Calculated properties

| formula | symmetry | system | functional | calculated E_LUMO − E_HOMO [eV] |
|---|---|---|---|---|
| trigonal zirconium diselenide | #164 | with +0.75% equibiaxial strain applied parallel to (0001) | GGA-PBE | 0.057 |